Simulation summary

[vdW-DF-cx] ordered In₀.₂₅Ga₀.₇₅ (P4mm), Cd(In) center, 1 in 8 (remark: doubtful): DOS near EF (about ±0.4 eV) = 0.381 states/eV per atom
[r2SCAN] Pd₄Pt₂₇Al (Pm3̄m): DOS near EF (about ±0.4 eV) = 1.328 states/eV per atom
[LDA] Ca2Rh3P (R-3m): DOS near EF (about ±0.4 eV) = 0.521 states/eV per atom
[HSE12s] Au₄Sc₂MgSr (R3̄m), Ti(Sc) center, 1 in 8: DOS near EF (about ±0.4 eV) = 0.509 states/eV per atom
[PBEsol] α-V₂Cu₃O₈ (P1̄): DOS near EF (about ±0.4 eV) = 0.319 states/eV per atom, degree of spin polarisation around EF = -37.34 %, largest atomic spin magnetic moment = 0.505 Bohr magnetons
[optB88-vdW] Zn₃Cu₂PtHf₃ (P31m), neutral Cᵢ center, 27-atom cell: DOS near EF (about ±0.4 eV) = 0.621 states/eV per atom
[PBEsol] D03 Fe₃Ge, Co(Ge) center, 1 in 8: DOS near EF (about ±0.4 eV) = 0.881 states/eV per atom, degree of spin polarisation around EF = -8.89 %, total spin magnetic moment of the cell = 45.78 Bohr magnetons, largest atomic spin magnetic moment = 2.517 Bohr magnetons
[r2SCAN] ordered Ta₀.₅Nb₁.₅Co₃Cu (Cm), neutral Oᵢ center, 36-atom cell: DOS near EF (about ±0.4 eV) = 1.059 states/eV per atom
[PBEsol] AlRu₂Nb (Fm3̄m), Ag(Al) center, 1 in 8: DOS near EF (about ±0.4 eV) = 0.386 states/eV per atom
[MS-B86bl] Au₇Ca (Fm3̄m): DOS near EF (about ±0.4 eV) = 0.335 states/eV per atom
[r²SCAN+rVV10] Cu₂RhSc (P4/mmm): DOS near EF (about ±0.4 eV) = 0.204 states/eV per atom
[rVV10] ZrI₂Cl (Amm2): DOS near EF (about ±0.4 eV) = 0.606 states/eV per atom
[SOGGA11] In₂CuAu₉ (P4/mmm): DOS near EF (about ±0.4 eV) = 0.317 states/eV per atom
[HSEsol] In₆NiRh₅ (P2/m): DOS near EF (about ±0.4 eV) = 0.288 states/eV per atom
[rVV10] IrSc₆TeSe (P6̄2c): DOS near EF (about ±0.4 eV) = 1.055 states/eV per atom
[r²SCAN+SOC] Sn₃Mg₄Ca (P4/mmm), Cd(Mg) center, 25% Cd: DOS near EF (about ±0.4 eV) = 0.242 states/eV per atom